Computed values

PBEsol on HSE06 geometries gives a nearest-neighbor La_Hf–Al_Zr pair in HZO in Pc (polar orthorhombic phase, Hf and Zr in alternate (001) planes, charge -1, spin 1/2, about C1 symmetry, nucleus: Zr with 7 O at 2.02 to 2.36 Å, 3.66 Å from the atom with the most spin) (remark: this charge is never the stable one) an e²qQ/h (⁹¹Zr) of -28.9 MHz and a Voronoi spin population of the atom of 0.000 electrons. HSE06 gives a nearest-neighbor Sc_Zr–C_O pair in monoclinic zirconia in P2_1/c (charge 0, spin 1/2, on the O site with 3 Zr at a mean 2.09 Å, about C1 symmetry, nucleus: Zr with 6 O at 2.04 to 2.34 Å and 1 C at 2.41 Å, 2.41 Å from the atom with the most spin) (remark: this charge is never the stable one) an e²qQ/h (⁹¹Zr) of -29.2 MHz, a η of 0.84, a Voronoi spin population of the atom of 0.036 electrons, an integrated s spin density inside the atomic PAW sphere of 0.005 electrons, a spin-up minus spin-down p occupation in the atom's PAW sphere of 0.001 electrons and a d contribution to the site's PAW-sphere spin magnetisation of 0.021 electrons.